Calculated properties

Q: What does HSE06 give for interstitial H near the interfaces of Hf0.5Zr0.5O2 on an interfacial SiO2 layer on Si(001) (0.7 Å into the amorphous SiO2 from interface 2, the first interface of SiO2 with Hf0.5Zr0.5O2, bonded to 1 O at charge +1, bonded to 1 Si at charge -1, Fermi level at the VBM of Si, against H2 molecules) (remark: one site in one model; not checked against measurements)?
A: The formation energy of the defect with charge q = +1 is -0.45 eV.

Task: estimate the LAK on r2SCAN geometries result for an O atom (bonded to 2 In, 1 Ga and 1 Zn at 1.84 to 2.19 Å) in amorphous In-Ga-Zn oxide (In:Ga:Zn = 4:1:1) (defect-free, quenched sample 5) (remark: such values missed their lab check; a learned potential made the glass; the sign means little, as η is near 1).
Answer: ¹⁷O quadrupole coupling C_Q (eQV_zz/h) -2.32 MHz

Task: estimate the LAK on r2SCAN geometries result for a Ga atom (bonded to 5 O; 3.65 Å from the defect) at an O vacancy holding one H (charge +1; as H on metal; the missing O was bonded to 3 Ga; nearest metals Ga at 1.9 Å, Ga at 2.0 Å, Ga at 2.1 Å, Ga at 3.0 Å and Ga at 3.5 Å) in a-GaZnO (Ga:Zn = 5:1) (remark: such values missed their lab check; a learned potential made the glass).
Answer: ⁷¹Ga quadrupolar coupling constant C_Q 9.8 MHz

Q: What does DD-PBE0 on HSE06 geometries give for the lanthanum-tungsten pair (La(Hf)–W(Hf)) in ordered Hf0.5Zr0.5O2 [Pc] (polar orthorhombic phase, Hf and Zr in alternate (001) planes, charge -2, spin 3/2, about C1 symmetry, nucleus: O with 1 W at 2.08 Å, 2 Zr at 2.10 to 2.14 Å and 1 La at 2.29 Å, 2.08 Å from the atom with the most spin)?
A: The isotropic hyperfine interaction with the oxygen-17 nucleus is 1.06 MHz, the ¹⁷O dipolar hyperfine coupling T (A∥ = a_iso + 2T) is 1.54 MHz, the ¹⁷O quadrupole coupling constant is 2.41 MHz and the net unpaired spin inside the atomic Voronoi polyhedron is 0.089 electrons.

Q: What does RPBE//rev-vdW-DF2 give for the reaction Al(C2H5)3* → Al(C2H5)2* + C2H5* on Al-terminated θ-CuAl2(001) precovered with 2.2 Me-amd per nm² (1.83 nm² cell, Me-amd: N,N'-dimethylacetamidinate) (remark: the layer has a lower arrangement that the search missed; the barrier may be too high, as the path starts above the reactants' lowest state; the saddle has no imaginary mode on a rigid slab; the layer rearranges into a higher form than its reference, and a lower one may exist; the clean surface's cell may differ in width)?
A: The transition-state destabilization relative to the clean surface, both energies referenced to the gas (positive = less stable) is 2.09 eV.

Q: What does r2SCAN give for NiSi [Pnma] (MnP-type structure, axes b < a < c, in uniaxial strain normal to (001), lateral lattice held)?
A: The elastic strain energy per atom under a tensile strain of 1.2% is 1.3 meV per atom, the elastic strain energy per atom under a tensile strain of 3% is 8.0 meV per atom, the elastic strain energy per atom under a tensile strain of 6% is 30.1 meV per atom and the elastic strain energy per atom under a tensile strain of 9% is 63.1 meV per atom.

Task: estimate the r2SCAN ΔSCF on r2SCAN+rVV10 geometries result for a surface Hf atom (bonded to 4 O, and to F of the adsorbate; 0.9 Å below the adsorbate-free surface's top heavy atom) beside intact adsorbed BF3 on bare m-HfO2(001) surface (adsorption density 0.95 nm⁻²) (remark: its lab check passed, but had no case like this; the surface is metastable, as it has a lower form; partly dissociated, with a bond stretched by over 18%; at best metastable, as a reacted form is lower; a bond of the surface opens; less sure for a transition metal in a compound).
Answer: XPS chemical shift of Hf 4f7/2 from the substrate component 0.27 eV, initial-state term of ΔE_B(Hf 4f7/2) relative to the substrate line -0.07 eV and Hf 4f7/2 XPS shift due to final-state effects, measured from the substrate's own peak 0.34 eV

Q: What does r2SCAN ΔSCF on r2SCAN+rVV10 geometries give for a surface Ga atom (bonded to 3 N, and to W of the adsorbate; 0.1 Å above the adsorbate-free surface's top heavy atom) beside reacted W(CO)6 (split into C6O5W (on Ga and N) and O (on Ga)) on bare GaN(10-10) (coverage 1.01 per nm²) (remark: its lab check passed, but had no case like this; other products may be lower)?
A: The XPS chemical shift of Ga 2p3/2 from the substrate component is 0.67 eV, the initial-state term of ΔE_B(Ga 2p3/2) relative to the substrate line is 0.88 eV and the Ga 2p3/2 XPS shift due to final-state effects, measured from the substrate's own peak is -0.21 eV.

Task: estimate the DD-PBE0 on HSE06 geometries result for the germanium-zinc pair (Ge(In)–Zn(In)) in c-indium(III) oxide (charge +1, spin 1/2, on the In site with 6 O at a mean 2.18 Å and the In site with 6 O at a mean 2.19 Å, about C1 symmetry, nucleus: In with 6 O at 2.16 to 2.26 Å, 2.26 Å from the atom with the most spin) (remark: a lower, rearranged state exists; the isotropic part lacks core polarization).
Answer: Fermi contact hyperfine parameter a of ¹¹⁵In -78.6 MHz and axial component of the ¹¹⁵In hyperfine tensor, (A∥ − a_iso)/2 -1.23 MHz

Q: What does r2SCAN on HSE06 geometries give for Sc on Al's site next to Y on Al's site in wurtzite AlN [P63mc] (charge -1, spin 1/2, about C1 symmetry, nucleus: Al with 4 N at 1.86 to 1.93 Å, 3.04 Å from the atom with the most spin)?
A: The e²qQ/h of ²⁷Al is -3.75 MHz and the net unpaired spin inside the atomic Voronoi polyhedron is 0.112 electrons.

Task: estimate the LAK on r2SCAN geometries result for an O atom (bonded to 2 In, 1 Ga and 1 Zn; 2.99 Å from the defect) at an O vacancy with one H 4.0 Å away (charge -1; as H on metal; the missing O was bonded to 1 In, 1 Ga and 1 Zn; the metals nearest to the vacant site are Ga at 1.4 Å, In at 1.7 Å, Zn at 2.2 Å, Zn at 3.3 Å and In at 3.5 Å) in amorphous InGaZnO4 (remark: such values missed their lab check; a learned potential made the glass; metals trap two of the electrons, and in HSE06 such forms are almost never as stable as charge +1).
Answer: ¹⁷O quadrupole coupling C_Q (eQV_zz/h) -1.25 MHz

Q: What does r2SCAN+rVV10 give for a single Ge atom adsorbed on monolayer WSe2?
A: The d_TS(ad–Se), shortest, lowest-barrier hop is 2.67 angstrom, the h_TS of the easiest hop (zero at the clean surface's outermost atom) is 2.14 angstrom, the Bader charge at the transition state for the most favourable hop is 0.27 e and the magnitude of the adatom's Hirshfeld magnetic moment (spin only) at the easiest hop's transition state is 1.12 μ_B.

Task: estimate the rev-vdW-DF2 result for TaF5 adsorbed on H-precovered (17.2 nm⁻²) Al-terminated Al3Ta(110) (slab cell with a surface area of 1.4 nm²) (remark: this method missed its lab check on clean surfaces; the surface itself rearranges; the search may have missed a lower arrangement of the layer; may include a further rebuilding of the surface; it binds differently on the clean surface).
Answer: change in adsorption energy relative to the clean surface (positive = weaker binding) 0.88 eV

Task: estimate the transition-state theory on RPBE result for a single Ti adatom at a close-packed step of Ni(100) (remark: the same calculation in r2SCAN+rVV10 missed its lab check on barriers; the prefactor is assumed, and may be tenfold off).
Answer: single-path rate of adatom descent at the step via atomic exchange at 25 °C 56000 s⁻¹, single-path rate of adatom descent at the step via atomic exchange at 100 °C 2e+06 s⁻¹, single-path rate of adatom descent at the step via atomic exchange at 250 °C 1.2e+08 s⁻¹ and single-path rate of adatom descent at the step via atomic exchange at 400 °C 1.1e+09 s⁻¹

Q: What does r2SCAN on HSE06 geometries give for the gallium-vacancy pair (Ga(Si)–V(Si)) in zinc-blende Si0.5Ge0.5 (an ordered alloy, charge 0, spin 1/2, about C1 symmetry, nucleus: Si with 4 Ge at 2.38 to 2.40 Å, 2.4 Å from the atom with the most spin)?
A: The net unpaired spin inside the atomic Voronoi polyhedron is 0.037 electrons.

Task: estimate the ωB97M-V//ωB97X-D3(BJ) result for gaseous MnEt(CO)4 (name: tetracarbonyl(ethyl)manganese) (remark: not checked against measurements).
Answer: vertical detachment energy (VDE) of the structurally rearranged anion 2.23 eV